formula & system & method & remark & shortest bond length W-W [Å] & longest bond length W-W [Å] & shortest bond length W-C (to the adsorbate) [Å] & longest bond length W-C (to the adsorbate) [Å] \\
\hline
clean W(110) surface & surface W atom (bonded to 10 W, and to 2 C of the adsorbate; 0.1 Å above the adsorbate-free surface's top heavy atom; one of 3 alike) beside intact adsorbed thiophene, 0.88 nm⁻² coverage & r2SCAN+rVV10 & at best metastable, as a reacted form is lower & 2.73 & 3.31 & 2.16 & 2.50 \\